DFT results

Task: estimate the HSE06 result for the H_i-C_Ge associate in germanium (Ge) (at the measured lattice, charge 0, spin 1/2, about C3v symmetry, nucleus: Ge with 1 H at 2.17 Å and 3 Ge at 2.41 to 2.42 Å, with the most spin) (remark: the isotropic part lacks core polarization).
Answer: ⁷³Ge hyperfine principal value A_1 (ordered by increasing magnitude) -41.1 MHz, ⁷³Ge A-tensor principal component (second largest in magnitude) -41.1 MHz and germanium-73 hyperfine interaction along the principal axis of strongest coupling -124 MHz